TaNbReIn (space group P4/nmm) by r²SCAN => average volume per atom 18.6 Å³/atom